Calculated properties

crystal  system  method  remark  result
reaction Rh(Cp)* + O* → Rh* + cyclo[CH(O)CHCHCHCH]* on Rh(211)  -  harmonic transition-state theory on RPBE//rev-vdW-DF2  an adsorbate's ring lies on the surface, and has nearly left its metal; the saddle is only one stage's, and another may be higher; a much lower path may exist; DFT didn't follow the whole path  log10 of the forward rate constant in s⁻¹ (200 °C, per site at unit coverages) -12.5; log10 of the forward rate constant in s⁻¹ (300 °C, per site at unit coverages) -8.0; log10 of the forward rate constant in s⁻¹ (400 °C, per site at unit coverages) -4.9
splitting of Hf(NH3)Cl3* into HfCl3* + NH3* on the mixed hafnium/nitrogen-terminated HfN(100) surface  -  harmonic transition-state theory on RPBE//rev-vdW-DF2  -  log10 of the forward rate constant in s⁻¹ (200 °C) 5.8; log10 of the forward rate constant in s⁻¹ (300 °C) 6.9; log10 of the forward rate constant in s⁻¹ (400 °C) 7.7; log10 of the backward rate constant in s⁻¹ (300 °C, per site at unit coverages) 8.9
reaction AlH3(N(CH3)3)* → AlH3* + N(CH3)3* on Ir(111) precovered with 3.1 acac per nm²  1.61 nm² cell, acac: acetylacetonate  harmonic transition-state theory on RPBE//rev-vdW-DF2  a bond is so stretched that an adsorbate may be little more than its pieces; the layer rearranges into a higher form than its reference, and a lower one may exist; an adsorbed state may be short-lived; it may split as it lands; the layer has a lower arrangement that the search missed; the barrier may be far too high, as the path may not begin at the reactant's lowest pose; the search may have missed a lower arrangement of the layer; only an estimate, as no saddle converged; may be too fast, as any rise to the separated fragments isn't counted  log10 of the forward rate constant in s⁻¹ (200 °C) 9.9; log10 of the forward rate constant in s⁻¹ (300 °C) 10.7; log10 of the forward rate constant in s⁻¹ (400 °C) 11.3
Si2Cl6(ads) → 2 SiCl3(ads) on Mo3Si(110) (Si-terminated) with a preadsorbed Br coverage of 5.9 nm⁻²  in-plane cell area 1.35 nm²  harmonic transition-state theory on optB88-vdW//rev-vdW-DF2  the same calculation in rev-vdW-DF2 missed its lab check on clean surfaces' barriers; the layer rearranges into a higher form than its reference, and a lower one may exist; a lower path may have been missed; may be too fast, as any rise to the separated fragments isn't counted; further bonds break past the saddle  log10 of the forward rate constant in s⁻¹ (200 °C) -12.7; log10 of the forward rate constant in s⁻¹ (300 °C) -8.4; log10 of the forward rate constant in s⁻¹ (400 °C) -5.3; log10 of the reaction probability per collision from the gas (300 °C, if the layer doesn't block it) -20.7
Si3H8* → SiH3SiH2SiH2* + H* on F-precovered, Si-terminated NbSi2(10-12) (16.3 F/nm²)  in-plane cell area 1.53 nm²  harmonic transition-state theory on r2SCAN+rVV10//rev-vdW-DF2  the same calculation in rev-vdW-DF2 missed its lab check on clean surfaces' barriers; the surface itself rearranges; the layer rearranges into a lower form than its reference; it may split as it lands; the layer has a lower arrangement that the search missed; the barrier may be far too high, as the path may not begin at the reactant's lowest pose; counts from the reactant's rearranged layer; the top may be too high, as its layer is in a higher form than the reactant's; may include a further rebuilding of the surface  log10 of the forward rate constant in s⁻¹ (200 °C) -7.8; log10 of the forward rate constant in s⁻¹ (300 °C) -4.2; log10 of the forward rate constant in s⁻¹ (400 °C) -1.6
the reaction SiH4* → SiH3* + H* on Si-terminated tetragonal MoSi2(112) precovered with 4.0 PF3 per nm²  1.24 nm² cell  harmonic transition-state theory on RPBE//rev-vdW-DF2  the surface itself rearranges; the layer rearranges into a lower form than its reference; an adsorbed state may be short-lived; the layer has a lower arrangement that the search missed; counts from the reactant's rearranged layer; the top may be too high, as its layer is in a higher form than the reactant's; the search may have missed a lower arrangement of the layer  log10 of the forward rate constant in s⁻¹ (200 °C) 1.2; log10 of the forward rate constant in s⁻¹ (300 °C) 3.0; log10 of the forward rate constant in s⁻¹ (400 °C) 4.3
reaction Al(CH3CH(CH2)CH3)2(iPr-amd)* → Al(CH3CH(CH2)CH3)2* + iPr-amd* on Al/Cu-terminated θ-CuAl2(101)  iPr-amd: N,N'-diisopropylacetamidinate  harmonic transition-state theory on rev-vdW-DF2  this method missed its lab check on barriers; the surface itself rearranges  log10 of the forward rate constant in s⁻¹ (200 °C) 8.9; log10 of the forward rate constant in s⁻¹ (300 °C) 9.7; log10 of the forward rate constant in s⁻¹ (400 °C) 10.3; log10 of the backward rate constant in s⁻¹ (300 °C, per site at unit coverages) 5.5; log10 of the reaction probability per collision from the gas (300 °C) -1.3
reaction Ru(CH3)Cp(CO)2* → Ru(cyclo[CCHCHCHCH])(CH3)(CO)2* + H* on Ru(0001) precovered with 7.5 CO per nm²  in-plane cell area 1.59 nm²  harmonic transition-state theory on RPBE//rev-vdW-DF2  may be too fast, as any rise to the separated fragments isn't counted; the reactant is unbound in this method, so this means little  log10 of the forward rate constant in s⁻¹ (200 °C) 4.6; log10 of the forward rate constant in s⁻¹ (300 °C) 6.1; log10 of the forward rate constant in s⁻¹ (400 °C) 7.1
AlClI* → AlCl* + I* on the Al-terminated NiAl(100) surface  -  harmonic transition-state theory on RPBE//rev-vdW-DF2  the saddle is mainly another motion than the bond's breaking  log10 of the forward rate constant in s⁻¹ (200 °C) 12.1; log10 of the forward rate constant in s⁻¹ (300 °C) 12.1; log10 of the forward rate constant in s⁻¹ (400 °C) 12.1; log10 of the backward rate constant in s⁻¹ (300 °C, per site at unit coverages) 5.5
the reaction Al(C2H5)3* → Al(C2H5)2* + C2H5* on Al/Sc-terminated Al3Sc(111) precovered with 6.9 Br per nm²  1.16 nm² cell  harmonic transition-state theory on RPBE//rev-vdW-DF2  may be too fast, as any rise to the separated fragments isn't counted; the reactant is unbound in this method, so this means little  log10 of the forward rate constant in s⁻¹ (200 °C) 0.4; log10 of the forward rate constant in s⁻¹ (300 °C) 2.5; log10 of the forward rate constant in s⁻¹ (400 °C) 3.9
the reaction SiH3N(C(CH3)(NCH3))(CH3)* → SiH2N(C(CH3)(NCH3))(CH3)* + H* on Sc/Si-terminated ScSi(010) (axes c < a < b)  -  harmonic transition-state theory on rev-vdW-DF2  this method missed its lab check on barriers; it probably has a faster way to split  log10 of the forward rate constant in s⁻¹ (200 °C) 10.5; log10 of the forward rate constant in s⁻¹ (300 °C) 11.1; log10 of the forward rate constant in s⁻¹ (400 °C) 11.5; log10 of the backward rate constant in s⁻¹ (300 °C, per site at unit coverages) 8.1; log10 of the reaction probability per collision from the gas (300 °C) 0.0
reaction Mo(cyclo[C(CH2)CHCHCHCHCH])(PhMe)* → Mo(PhMe)* + cyclo[C(CH2)CHCHCHCHCH]* on Mo(110)  -  harmonic transition-state theory on rev-vdW-DF2  this method missed its lab check on barriers; an adsorbate's ring lies on the surface, and has nearly left its metal  log10 of the forward rate constant in s⁻¹ (200 °C) 7.1; log10 of the forward rate constant in s⁻¹ (300 °C) 8.2; log10 of the forward rate constant in s⁻¹ (400 °C) 9.0; log10 of the backward rate constant in s⁻¹ (300 °C, per site at unit coverages) 3.3